Relaxed structures from a DFT study of the gas-phase protolysis MoO2I2 + (CH3)3CNH2 → MoO2((CH3)3CNH)I + HI

They can include metastable forms and fragments. Learned potentials proposed many of the starting structures.

A free molecule (4 C, 10 H, 1 I, 1 Mo, 1 N and 2 O atoms, singlet), relaxed in ωB97X-D3(BJ):
19
pbc="F F F"
Mo 1.273 -1.572 -1.488
C -1.437 -0.073 -0.382
H -1.48 -1.17 -0.468
H -1.462 0.362 -1.393
H -2.337 0.253 0.16
C -0.18 0.378 0.369
C -0.155 1.905 0.485
H 0.752 2.246 1.011
H -0.178 2.371 -0.513
H -1.027 2.26 1.054
C -0.114 -0.279 1.753
H 0.798 0.03 2.289
H -0.105 -1.375 1.655
H -0.985 0.011 2.361
N 1.012 -0.03 -0.41
H 1.836 0.514 -0.174
I 0.512 -1.048 -3.927
O 0.372 -2.856 -0.899
O 2.904 -1.928 -1.482

The reactants' complex (4 C, 11 H, 2 I, 1 Mo, 1 N and 2 O atoms, singlet), relaxed in ωB97X-D3(BJ):
21
pbc="F F F"
Mo 0.072 2.554 -0.137
I 0.437 5.147 -0.314
I -1.687 2.799 -2.181
O 1.632 1.989 -0.311
O -0.438 2.392 1.443
C 1.196 -1.086 -0.83
H 1.914 -0.255 -0.832
H 0.86 -1.267 -1.864
H 1.714 -1.993 -0.483
C 0.009 -0.792 0.088
C 0.466 -0.543 1.525
H -0.376 -0.245 2.167
H 0.899 -1.469 1.932
H 1.231 0.245 1.573
C -0.997 -1.949 0.043
H -1.861 -1.75 0.698
H -0.522 -2.881 0.385
H -1.368 -2.114 -0.982
N -0.694 0.431 -0.444
H -1.625 0.481 -0.035
H -0.861 0.307 -1.44
